First-principles data

PBEsol+DMFT run on Mn2CdGa (space group P4/mmm) finished: max. long-lived d moment (PM state) = 3.114 μB, largest instantaneous d-shell magnetic moment = 3.347 μB
PBEsol+DMFT run on cubic K3MoS4 (space group #217) finished: max. long-lived d moment (PM state) = 0.767 μB, largest instantaneous d-shell magnetic moment = 1.844 μB, quasiparticle mass renormalization = 1.557
PBEsol+DMFT run on Ba2WTiO6 (space group Fm-3m), on the lattice of Sr2WTiO6 finished: max. long-lived d moment (PM state) = 0.091 μB, largest instantaneous d-shell magnetic moment = 1.294 μB, quasiparticle mass renormalization = 1.068
PBEsol+DMFT run on monoclinic Ni2CuAuSe8 (space group #12), on the lattice of Ni2CuAuTe8 finished: max. long-lived d moment (PM state) = 0.185 μB, largest instantaneous d-shell magnetic moment = 1.105 μB, quasiparticle mass renormalization = 1.201
PBEsol+DMFT run on cubic CuFe2Si (space group #225) finished: max. long-lived d moment (PM state) = 0.814 μB, largest instantaneous d-shell magnetic moment = 1.865 μB, quasiparticle mass renormalization = 1.947
PBEsol+DMFT run on La2PdZnSb2O2 (space group P-4m2) finished: max. long-lived d moment (PM state) = 0.019 μB, largest instantaneous d-shell magnetic moment = 0.670 μB, quasiparticle mass renormalization = 1.013
PBEsol+DMFT run on tetragonal Ba2CuFeO3S (space group #129) finished: max. long-lived d moment (PM state) = 4.653 μB, largest instantaneous d-shell magnetic moment = 4.685 μB
PBEsol+DMFT run on tetragonal Ti3FePdNi3 (space group #99) finished: max. long-lived d moment (PM state) = 2.536 μB, largest instantaneous d-shell magnetic moment = 2.750 μB
PBEsol+DMFT run on tetragonal Fe5Zn (space group #123) finished: max. long-lived d moment (PM state) = 1.843 μB, largest instantaneous d-shell magnetic moment = 2.358 μB
PBEsol+DMFT run on TiSe2 (space group P63/mmc) finished: max. long-lived d moment (PM state) = 0.020 μB, largest instantaneous d-shell magnetic moment = 1.466 μB, quasiparticle mass renormalization = 1.087
PBEsol+DMFT run on C4H12Cl2CuN20 (space group P4nc) finished: max. long-lived d moment (PM state) = 0.747 μB, largest instantaneous d-shell magnetic moment = 0.883 μB
PBEsol+DMFT run on trigonal Zr2PdLi3Al2 (space group #156) finished: max. long-lived d moment (PM state) = 0.000 μB, largest instantaneous d-shell magnetic moment = 0.776 μB, quasiparticle mass renormalization = 1.001
PBEsol+DMFT run on tetragonal ScTiCoZn (space group #99) finished: max. long-lived d moment (PM state) = 0.371 μB, largest instantaneous d-shell magnetic moment = 1.676 μB, quasiparticle mass renormalization = 1.349
PBEsol+DMFT run on tetragonal V2Ir3Zn (space group #123) finished: max. long-lived d moment (PM state) = 0.331 μB, largest instantaneous d-shell magnetic moment = 1.838 μB, quasiparticle mass renormalization = 1.263
PBEsol+DMFT run on ScHf2Fe9 (space group R-3m), -3% uniaxial strain along [0001] finished: max. long-lived d moment (PM state) = 1.132 μB, largest instantaneous d-shell magnetic moment = 2.049 μB, quasiparticle mass renormalization = 2.223
PBEsol+DMFT run on orthorhombic Mn3Co4Ga (space group #65) finished: max. long-lived d moment (PM state) = 3.306 μB, largest instantaneous d-shell magnetic moment = 3.516 μB